Task: estimate the HISS result for P3SbSi2Zn2 [C2, No. 5].
Answer: VRH shear modulus G 55.55 GPa, Hill Young's modulus E_H 137.4 GPa, ν (Hill average) 0.237, polycrystalline longitudinal sound velocity 6.314 km s⁻¹, transverse elastic wave velocity in the polycrystal 3.709 km s⁻¹ and θ_D from the mean sound velocity 446.2 K